First-principles data

## β-Si3N4(0001) with 6.0 NH2 and 6.0 NH per nm², reaction N-H* + SiMe2(NMe2)2 → N-SiMe2(NMe2)* + HNMe2 (first ligand exchange), 1.50 nm² cell
ωB97M-V//r2SCAN+rVV10 with a CCSD(T) cluster correction results
remark: not checked against measurements
reactant adsorption energy (negative if bound): -0.65 eV
reaction energy with both reactants and products at infinite separation: -0.46 eV
energy change from separated reactants to products still adsorbed on the surface: -0.81 eV
energy of desorption of the gaseous product: 0.35 eV

## O vacancy that has trapped two H in amorphous In–Ga–Zn oxide of composition In:Ga:Zn = 3:1:2, site-averaged
HSE06 (relaxed in HSE06) results
remark: a learned potential made the glass; not checked against measurements; in r2SCAN it would probably ionise first at some sites; a larger cell would probably lower r2SCAN's barrier at most sites
lowest single-step E_a (2 M–H → H2, q = 0): 1.15 eV

## gaseous FeOCl, name: chlorooxoiron
ωB97M-V//ωB97X-D3(BJ) results
remark: a ground state's spin is unsure; spin-contaminated
ΔE_relax (cation, neutral geometry → cation geometry): -0.47 eV

## a free-standing (001) film of 6 cation layers cut from polar orthorhombic (Pca21) ZrO2, polar axis c, with 2 × (F⁻ added on the positive face and O replaced by F on the negative face) per 27 Å² cell, faces named by its polarization as cut
HSE06 on r2SCAN+rVV10 geometries results
remark: not checked against measurements; the film left that phase as it relaxed, and what it became depends on the search
slab excess energy over the bulk crystal and isolated HF and H2O at 0 K, divided by the combined area of both faces: -0.306 J m-2
excess energy over the bulk monoclinic (P21/c) polymorph and free HF and H2O molecules at 0 K: -22.3 meV per cation
vacuum level step across the film (positive-polarization side minus negative-polarization side): 0.00 eV

## gas-phase reaction Si(vinyl)Cl3 → SiCl3 + vinyl
a collision-limit estimate on ωB97M-V//PBE0-D3(BJ) results
remark: not checked against measurements
log10 of an upper bound on the high-pressure rate constant in s⁻¹ at 200 °C: -27.7
log10 of an upper bound on the high-pressure rate constant in s⁻¹ at 300 °C: -19.5
log10 of an upper bound on the high-pressure rate constant in s⁻¹ at 400 °C: -13.7

## non-crystalline In-Zn oxide of metal composition In:Zn = 1:3, O atom (bonded to 4 Zn at 1.96 to 2.14 Å), pristine, quenched model 3
LAK on r2SCAN geometries results
remark: such values missed their lab check; a learned potential made the glass; the sign means little, as η is near 1
C_Q (e²qQ/h) of ¹⁷O: -2.17 MHz

## InP (indium phosphide) [#216], uniaxial tension along [111] superimposed on a constant hydrostatic pressure of 8 GPa, other stress components relaxed, stress and strain relative to the hydrostatic state
r2SCAN results
relative change in volume ΔV/V_0 under 27.5% tensile strain: 15.0 %
relative change in volume ΔV/V_0 under 30% tensile strain: 20.0 %

## reaction Ru(acac)2(CO)2* → Ru(CH3C(O)CHC(CH2)O)(acac)(CO)2* + H* on Ru(0001) precovered with 7.5 H per nm², 1.59 nm² cell, acac: acetylacetonate
harmonic transition-state theory on RPBE//rev-vdW-DF2 results
remark: any barrier to entering the layer is left out; may be too fast, as any rise to the separated fragments isn't counted
base-10 logarithm of the reaction probability per incident gas molecule at 300 °C, if not blocked by the layer: -16.6

## Mo(110) (clean surface), ordered monolayer of the amine C4H11N (R-NH2 → RNH2*, R = butyl), packing density 3.58 molecules/nm², 1 per supercell
optB88-vdW on rev-vdW-DF2 geometries results
remark: not checked against measurements
per-molecule reaction energy ΔE_r (from the uncoated surface and gaseous reactant, ΔE_r < 0 favorable): -1.51 eV

## polar orthorhombic Hf0.5Zr0.5O2 (space group Pca2_1) with 12.5% of the cations replaced by Lu and 12.5% by Nb, unstressed, disorder represented by a single Hf12Zr12Lu4Nb4O64 quasirandom cell
LDA results
remark: not checked against measurements
lattice parameter a: 5.199 Å
unit-cell parameter b: 4.997 Å
cell length c: 5.019 Å

## α-cristobalite SiO2(101) with 4.9 single silanols per nm², O atom (in C2H6AlO3; bonded to H and O; donating an H bond to O) of the adsorbed product of the step O-AlMe2* + O3 → O-AlMe(CH2-OOOH)* (earlier: AlMe3 monomer binds at O-H and loses Me as CH4), coverage 0.61 per nm²
r2SCAN+rVV10 results
remark: the product may have lower forms
d(O–H): 0.98 Å
length of the O–O bond: 1.43 Å
H···O distance of the donated hydrogen bond: 2.18 Å
vertical offset Δz from the highest non-H atom of the pre-adsorption surface: 0.8 Å

## gaseous Ti(iPr)Cl3
PBE0-D3(BJ) results
Ti-L bond length (L bound through C): 2.029 Å
Ti-L bond length (L bound through Cl): 2.188 Å
IAO partial charge of the central Ti atom: 1.23 e
Bader charge of the central Ti atom: 1.98 e

## clean Ge(111)-2×2 with adatoms, reaction Si2H6(g) → SiH3* + SiH3* (dissociative adsorption; SiH3 goes to the Ge adatom and SiH3 to the Ge rest atom) at an adatom and the nearest rest atom (bare Ge and bare Ge), 1.66 nm² cell
transition-state theory on RPBE//r2SCAN+rVV10 results
remark: r2SCAN+rVV10 missed its lab check on barriers
log10 of the gas-surface reaction rate in s⁻¹ per free site at a reactant gas pressure of 1 Torr and 300 °C: -8.1
log10 of the gas-surface reaction rate in s⁻¹ per free site at a reactant gas pressure of 1 Torr and 400 °C: -6.5
log10 of the gas-surface reaction rate in s⁻¹ per free site at a reactant gas pressure of 1 Torr and 500 °C: -5.4

## free-standing (101) slab of tetragonal (P42/nmc) Hf0.5Zr0.5O2 with 5 cation layers, orientation given in the axes of a 3.6 × 3.6 × 5.2 Å cell, Hf planes alternating with Zr planes, 3 H2O per surface, in-plane cell area 45 Å²
r2SCAN+rVV10 results
remark: not checked against measurements; it may have no barrier to the lower form; only metastable
in-plane cation–anion polar displacement magnitude δ_∥ at the film center: 0.028 Å
magnitude of the relative cation–anion displacement along the surface normal in the middle of the slab: 0.003 Å

## Au-Al compound Au4Al [#198], cell and coordinates from the r²SCAN meta-GGA
r2SCAN with spin–orbit coupling results
⟨v_F⟩: 5.57 ×10⁵ m/s

## gaseous Ir(iPr-amd), name: (N,N'-diisopropylacetamidinato)iridium
ωB97M-V without VV10//ωB97X-D3(BJ) results
remark: not checked against measurements
average static electronic dipole polarizability: 24.4 Å3

## H-transfer step from adsorbed CH3O to the Rh(111) surface, CH3O* → HCHO* + H*
optB88-vdW//rev-vdW-DF2 results
remark: not checked against measurements
reaction energy at infinite separation of the adsorbed species: -0.07 eV

## gas-phase dissociative ionization e⁻ + SiCp → Si⁺ + Cp + 2 e⁻
PBE0-D3(BJ)//ωB97X-D3(BJ) results
remark: not checked against measurements
minimum energy thermochemically required for the reaction at 0 K: 11.35 eV

## isolated system of one neutral argon atom and one neutral mercury atom, lowest-lying state found, measured from the free-atom dissociation limit
scalar-relativistic MP2 results
remark: not checked against measurements
two-body interaction energy at 0.45 Å separation: 2772.8 eV
two-body interaction energy at 0.5 Å separation: 2018.1 eV
two-body interaction energy at 0.6 Å separation: 1144.1 eV
two-body interaction energy at 0.7 Å separation: 678.5 eV
two-body interaction energy at 0.8 Å separation: 408.6 eV
two-body interaction energy at 0.9 Å separation: 253.4 eV

## Al3Ir [P63/mmc], r2SCAN structure
HSE06 results
specific Sharvin conductance, (0001) plane: 0.322 ×10¹⁵ S/m²
specific Sharvin conductance, (10-10) plane: 0.228 ×10¹⁵ S/m²
specific Sharvin conductance, (11-20) plane: 0.230 ×10¹⁵ S/m²
specific Sharvin conductance, (10-11) plane: 0.248 ×10¹⁵ S/m²

## amorphous InGaZnO4 generated with a cooling rate of 270 K/ps, O atom (bonded to 2 In, 1 Ga and 1 Zn; 3.20 Å from the defect) at interstitial H (charge -1; as a hydroxyl; nearest metals Zn at 2.6 Å, Zn at 2.7 Å, Zn at 2.8 Å, In at 2.9 Å and In at 3.3 Å)
r2SCAN results
remark: not checked against measurements; a learned potential made the glass; metals trap two of the electrons, and in HSE06 such forms are almost never as stable as charge +1; includes a lasting rearrangement of the glass; without the cell's charged background, about 0.2 eV higher per unit of positive charge; with the core hole its sign may differ
O 1s binding energy shift without final-state effects, relative to the O average in the defect-free film: 0.32 eV
initial-state ΔBE(O 1s) vs. the same atom without the defect: 0.17 eV

## NEt3 adsorbed on bare β-Mo2N(001), coverage 0.69 × 10¹⁴ cm⁻², molecular state
r2SCAN+rVV10 results
remark: the surface is metastable, as it has a lower form
shortest N(adsorbate)-Mo(surface) bond length: 2.42 Å
largest change in d(C–N) from the free to the adsorbed molecule: 0.039 Å
largest change in d(C–H) from the free to the adsorbed molecule: 0.022 Å

## Al_Hf–V_O complex at the 180° (100) domain wall in orthorhombic Pca2_1 HfO2, with the tetragonal pattern reversed and the polar layers in register, charge +1, defect at (0, 0, 0) and (0.25, -0.25, -0.25) of the non-polar parent's cell, 3-fold O site, one defect per 51 Å² of wall
r2SCAN+rVV10 results
remark: the defect changes its form as the wall passes
smallest Al bond length, lower-energy domain: 1.84 Å
AIM charge of Al (Bader partitioning) in the domain of lowest energy: 2.58 e

## bare NiAl (110) substrate, surface Ni atom (bonded to 6 Al and 3 Ni, and to N of the adsorbate; 0.1 Å below the adsorbate-free surface's top heavy atom) beside intact adsorbed N2O, at a coverage of 1.08/nm²
r2SCAN on r2SCAN+rVV10 geometries results
remark: at best metastable, as a reacted form is lower
net Bader charge of the nickel atom in the ground state: -1.22 e
Bader charge on Ni in the core-hole state, including the charge of the hole: -0.56 e